At the RPBE level, a sheet of GeSb2Se4 (+1% uniaxial strain in its plane, at right angles to a shortest lattice vector) (remark: doubtful) shows a VBM depth below vacuum of 4.7 eV. According to PBEsol, PdPt (Imm2) has a density of states N(E) averaged over approximately E_F ± 0.2 eV of 1.795 states/eV per atom. At the B3LYP level, YScAlN3 (Imm2) (remark: doubtful: the step to a band edge, which was taken from another method's bands, may not hold here) shows a theoretical energy gap of 2.0 eV. According to PET-OMat-S (machine-learned potential), TiWCo6 (P-6m2) has a mean atomic volume of 11 Å3/atom.